| Crystal | Case | Theory | Remark | Harmonic wavenumber (intensity-weighted mean) [cm-1] | Harmonic wavenumber with D in place of H [cm-1] |
|---|---|---|---|---|---|
| α-cristobalite SiO2(101) with 4.9 single silanols per nm² | band of the skeletal bend at CH bonded to two C and Ru (mixed with the antisymmetric Ru-C stretch of CH bonded to two C and Ru; the lower in wavenumber of 2 such; 2 modes per cell) at the reacting site before the step O-Ru(C5H5)* + H2O + H2O → O-Ru(OH)* + CpH + H2O (earlier: RuCp2 binds at O-H and loses Cp as CpH), 1.6 nm² cell | r²SCAN+rVV10 | such values missed their lab check in r2SCAN+rVV10 | 583 | 518 |